Calculated properties

compound & symmetry & system & method & remark & result \\
\hline
chalcopyrite AgGaSe₂ & - & (110) surface, 8.4 Å thick & DFT (r2SCAN) & doubtful: it includes the strain energy of another functional's geometry & E_surf 0.34 J m-2 \\
NiAs-type BiNi & P6₃/mmc, #194 & - & DFT (PBEsol) & - & density of states N(E) averaged over approximately EF ± 0.4 eV 0.626 states/eV per atom \\
MoCoAl₁₀ & R-3, #148 & - & DFT (LDA) & - & length of lattice vector a 4.852 Å; c 25.65 Å \\
Sb2S3 & - & sheet & PBE0@PBE & - & conduction band minimum below the vacuum level 3.76 eV \\
In₄TeSe₂S & Cm, #8 & - & PET-OMAD-S+D3(BJ) (machine-learned potential) & - & B0 32 GPa \\
Ga2AlAsSb2 & I-4m2 & (100) surface, 8.0 Å film & DFT (PBEsol) & - & mean nearest-neighbor separation 2.697 Å; height difference between the highest and lowest nuclei in the film 5.691 Å; separation of the closest pair of atoms 2.597 Å \\
theta-Al₂O₃ & C2/m, #12 & (100) surface, 5.7 Å thick & PBE+D3 & - & ionization potential 6.98 eV \\
Zn₂SSe & P3m1, #156 & neutral Zn vacancy (next to 3 S and 1 Se), referenced to the elemental phases, 36 atoms per supercell, biaxial ε∥ = +1% in (0001) & DFT (PBE) & doubtful & formation enthalpy 3.53 eV \\
Cu3Pt & Pm-3m & (111) surface, 8.6 Å film & DFT (LDA) & doubtful: it includes the strain energy of another functional's geometry & E_surf 2.16 J m-2 \\
MoSeTe & P3m1, #156 & neutral Se vacancy (site 1 of 4), vs. pure elements, 36 atoms/cell & DFT (LDA) & doubtful: it includes the strain energy of another functional's geometry & formation enthalpy 3.41 eV \\
YGaAlN₃ & P2₁, #4 & - & SevenNet-0 (machine-learned potential) & - & lowest Γ-point phonon frequency excluding acoustic modes (imaginary reported as negative) 127.2 cm-1 \\
RuTi & Pm-3m, #221 & (110) surface, 10.7 Å thick & DFT (LDA) & - & electron work function 4.78 eV \\